Computed values

Crystal & Space group & Functional & Result \\
\hline
FeOF & P21/c & r2SCAN meta-GGA & average on-site plus induced spin moment μ_s per Fe 4.66 μB \\
MnNiCa2O6 & P312 & r²SCAN+U & average on-site plus induced spin moment μ_s per Mn 3 μB \\
perovskite VTmO3 & - & r2SCAN meta-GGA & average on-site plus induced spin moment μ_s per V 1.9 μB \\
CrIn2SbO8 & Cmmm & r²SCAN+U & average on-site plus induced spin moment μ_s per Cr 1 μB \\